Calculated properties

Task: estimate the MS-B86bl result for Ga2Al3N5 (No. 44).
Answer: electron effective mass 0.25 mₑ

Q: What does DFT (r2SCAN) give for Ag2CdGeTe2S2 (No. 5)?
A: The electron effective mass is 0.11 mₑ.

Task: estimate the HISS result for Cd3ZnS3Te (No. 156).
Answer: electron effective mass 0.17 mₑ

Task: estimate the HSE06+D3 result for As2OSe2 (C2/m).
Answer: electron effective mass 0.42 mₑ

Task: estimate the hybrid DFT (HSE06) result for Li2AlGaSeTe3 (No. 1) (remark: doubtful).
Answer: electron effective mass 0.54 mₑ

Task: estimate the mBEEF result for HfH2Se2 (No. 12) (remark: doubtful).
Answer: electron effective mass 0.56 mₑ

Q: What does hybrid DFT (HSE06) give for InGaS2 (P21/m)?
A: The electron effective mass is 0.41 mₑ.

Task: estimate the DFT-PBEsol result for In3Al2P3Sb2 (Cm).
Answer: electron effective mass 0.07 mₑ

Task: estimate the BLYP result for Rb2NaIrCl6 (P-3m1).
Answer: electron effective mass 1.40 mₑ

Task: estimate the r2SCAN-L result for ZrTeHI (No. 160).
Answer: electron effective mass 0.71 mₑ

Task: estimate the DFT-PBEsol result for ZrSnGeSiO8 (No. 6).
Answer: electron effective mass 0.39 mₑ

Task: estimate the DFT (r2SCAN) result for Cs2RbCrF6 (No. 225).
Answer: electron effective mass 2.39 mₑ

Q: What does AM05 give for Sr2Sn2SeS3 (No. 8)?
A: The electron effective mass is 0.17 mₑ.

Task: estimate the LAK result for a 2D sheet of SnSSe (No. 186) (1-layer).
Answer: electron effective mass 0.35 mₑ

Q: What does DFT (r2SCAN) give for CsBi2F7 (No. 65) (remark: doubtful)?
A: The electron effective mass is 0.63 mₑ.

Task: estimate the r2SCAN+D4 result for Ca2BiPO6 (No. 36).
Answer: electron effective mass 0.93 mₑ